Simulation summary

crystal & space group & system & theory & remark & result \\
\hline
Co solute atom in the [001]-tilt Σ5 (210) symmetric grain boundary of bcc Nb & - & solute concentration at the boundary of 1 atom/0.98 nm² & DFT (PBEsol) & only its sign in r2SCAN was checked against measurements; the two sides sheared, so it depends on the coverage & Rice-Wang strengthening energy per solute atom (positive = strengthening, negative = embrittling), solute left at its as-cleaved site 0.72 eV \\
SiBr2 adsorbed on Si-terminated Mo3Si(110) & - & - & RPBE//rev-vdW-DF2 & the same calculation in rev-vdW-DF2 missed its lab check on binding energies; some starts fell apart, so it may be short-lived & harmonic free energy of adsorption at 10 Pa and 200 °C -0.38 eV; harmonic free energy of adsorption at 10 Pa and 300 °C -0.11 eV; harmonic free energy of adsorption at 10 Pa and 400 °C 0.15 eV \\
amorphous In-Ga-Zn-O (In:Ga:Zn = 4:2:3) & - & O atom (bonded to 2 In, 1 Ga and 1 Zn; 3.67 Å from the defect) at interstitial H (charge -1; as a hydroxyl; nearest metals Zn at 2.5 Å, Zn at 2.5 Å, In at 2.6 Å, In at 2.9 Å and In at 3.0 Å) & r2SCAN meta-GGA & not checked against measurements; a learned potential made the glass; it may ionize in a larger cell; metals trap two of the electrons, and in HSE06 such forms are almost never as stable as charge +1; without the cell's charged background, about 0.2 eV higher per unit of positive charge; with the core hole its sign may differ & O 1s BE shift (initial state only) vs. mean O BE of the defect-free film 0.07 eV; ΔEB(O 1s, initial state) with respect to the same site in the defect-free cell 0.03 eV \\
amorphous Si3N4 with 4.3 NH2 and 4.3 NH per 100 Å² of surface & - & reaction N-H* + AlMe2(OiPr) → N-AlMe2* + iPrOH (AlMe2(OiPr) = isopropoxodimethylaluminium), supercell area 1.16 nm², p_gas = 10 Pa & transition-state theory on rev-vdW-DF2//r2SCAN+rVV10 & this method missed its lab check on sticking probabilities; a lower path may exist; its edge-sharing tetrahedra may be unusually reactive; one patch of a glass that a learned potential made; the slab has a lower form & Arrhenius activation energy of the surface reaction starting from the adsorbed state at 250 °C 0.50 eV; log10 of the rate constant from the adsorbed state in s⁻¹ at 250 °C 7.7; log10 of the rate constant of the reverse reaction in s⁻¹ at 250 °C 10.6; log10 of the fraction of impinging molecules that react at 250 °C 0.0 \\
TiN(100) (bare) versus OH-terminated a-Al2O3 at 7.2 per nm² & - & initial uptake of bis(ethylbenzene)molybdenum after the inhibitor butylphosphonic acid (100 Pa; a full layer wherever it stays), precursor supplied at 10 Pa & transition-state theory on r2SCAN+rVV10 (no better than guessing on published processes) & this method missed its lab check on sticking probabilities; first steps on ideal surfaces, not a film's selectivity; one patch of a glass that a learned potential made; the slab has a lower form; this approach missed its lab check on selectivity; uptake on TiN(100) is rough & log10 of the uptake rate on TiN(100) over that on Al2O3 at 150 °C -56.7 \\
substitutional Ge at a site 3.7 Å below the Rh(100) surface & - & - & RPBE on rescaled rev-vdW-DF2 geometries & the same calculation in rev-vdW-DF2 missed its lab check on pure metals & Ge-for-Rh substitution energy vs. solid germanium and rhodium -0.59 eV \\
InGaZnO4 & P2/m & interstitial O, Ga and Zn ordered in rows, charge -1, spin 1/2, about Cs symmetry, nucleus: In with 7 O at 2.17 to 2.36 Å, 3.94 Å from the atom with the most spin & r2SCAN on HSE06 geometries & this charge is never the stable one; the state is in doubt & ¹¹⁵In nuclear quadrupole coupling constant 174 MHz; Voronoi spin population of the atom -0.001 electrons \\
PH3 on Si(100)-(2×1) with each dimer atom capped by a single Cl & - & 0.85 intact molecules per nm² & r2SCAN+rVV10 & - & minimum non-bonding separation of adsorbate P from surface Cl 3.60 Å; largest P-H bond length change, adsorbed minus free molecule -0.001 Å \\